According to rev-vdW-DF2, Ta2MoCu6Al3 in Cmmm (remark: doubtful: it includes the strain energy of another functional's geometry) has an energy of mixing from TaCu2Al and MoCu2Al in the P4/mmm structure of -21.72 meV/atom.

According to DD-r2SCANH, InAlMo2O8 in P-3m1, #164 (+1% biaxial strain in the (0001) plane, other dimensions held) has a computed smallest direct gap of 5.356 eV.

At the r2SCAN level, HfV2PtS8 in C2/m, #12 shows a volume of 19.9 Å³ per atom.

At the SCAN level, Au2ZnSnSeTe3 in Cm, #8 shows a density of states within about 0.2 eV of the Fermi level of 0.162 states/eV per atom.

At the HSE06 level, LiIn2AlCl6 in Fm-3m, #225 shows a lattice constant a of 9.831 Å, a density of 3.330 g/cm³ and a mean distance to the nearest neighbour of 2.584 Å.

According to PBEsol, TaPt in P4/mmm, #123 has a resistivity at 300 K of 10.1 μΩ cm.

At the r2SCAN+D3(BJ)-ATM level, BaBeGeO4 in Cm, #8 shows a computed band gap of 4.68 eV.

At the optB86b-vdW level, L12 TiPt3 in Pm-3m (+2% uniaxial strain along [111]) shows a density of states within about 0.2 eV of the Fermi level of 0.473 states/eV per atom, a mean Fermi velocity of 2.397 10⁵ m/s, an energy relative to the unstrained cell of 6.581 meV/atom and a uniaxial stress, positive in tension of 6.987 GPa.